Crystal	Space group	Case	Theory	Calculated band gap [eV]
Mg2La8In	C2/m	(001) surface, 15.2 Å film	DFT-LDA	0.00
ZrCu3	P63/mmc	(10-10) surface, 9.7 Å film	HSE	0.00
SnPtO4	I41md	(110) surface, 11.6 Å film	HISS+SOC	2.82
Ca6Si2SO	No. 12	-	HSEsol	1.12